{"formula": "one CH4 molecule on free-standing monolayer h-BN with a ten-atom hole (two fused rings) whose 8 rim atoms each carry one H", "case": "the relaxed defect's two sides differ, and one is called the upper, in its physisorption well on the way out below", "xc": "r2SCAN+rVV10", "calculated gap between the filled and empty levels at Γ (in a periodic sheet of 94 atoms) [eV]": 4.92}